{"compound": "orthorhombic La2GeNbN5", "space_group": "Cmc21", "method": "DFT-r2SCAN", "electron effective mass mn* (density of states) [m_e]": 0.59, "Nc at 300 K [cm⁻³]": 1.1e+19, "E_CB2 − E_CB1 [eV]": 0.85, "mh [m_e]": 1.5, "m*_DOS,h [m_e]": 3.1, "hole effective density of states (Nv) at 300 K [cm⁻³]": 1.4e+20}
{"compound": "BaCaAu2Ge2", "space_group": "P-3m1", "method": "DFT-r2SCAN", "ωp [eV]": 3.42, "Fermi velocity vF (rms) [×10⁵ m/s]": 5.03, "ρλ [×10⁻¹⁶ Ω m²]": 22.5, "plasma frequency along the direction where it is lowest [eV]": 3.01, "Drude plasma energy (maximum over directions) [eV]": 3.61, "resistivity scaling figure of merit ρλ for the best axis [×10⁻¹⁶ Ω m²]": 20.9}
{"compound": "monoclinic RhTeS", "space_group": "P21/c", "method": "DFT-r2SCAN", "average QTAIM atomic volume of Rh [Å^3]": 16.2, "average QTAIM atomic volume of Te [Å^3]": 24.6, "average QTAIM atomic volume of S [Å^3]": 19.3}
{"compound": "orthorhombic lead indium neptunium oxide (Pb2InNpO8)", "space_group": "Cmmm", "method": "DFT-r2SCAN", "E_form [eV/atom]": -1.80}
{"compound": "orthorhombic intermetallic Ba3Zn2In3", "space_group": "Cmcm", "method": "DFT-r2SCAN", "Bader partial charge averaged over Ba sites [e]": 1.15, "Bader partial charge averaged over Zn sites [e]": -0.55, "Bader partial charge averaged over In sites [e]": -0.79}
{"compound": "orthorhombic intermetallic Ta3MnFe2", "space_group": "Cmmm", "method": "DFT-r2SCAN", "site-resolved magnetic moment (Mn) [μ_B]": -0.05}
{"compound": "orthorhombic intermetallic TiCuAu2", "space_group": "Pmmm", "method": "DFT-r2SCAN", "V/N [Å³ per atom]": 15.7}
{"compound": "orthorhombic yttrium nickel silicide (YNi4Si)", "space_group": "Cmmm", "method": "DFT-r2SCAN", "R at λ = 450 nm [%]": 53, "R at λ = 550 nm [%]": 60, "R at λ = 633 nm [%]": 63, "R at λ = 650 nm [%]": 64}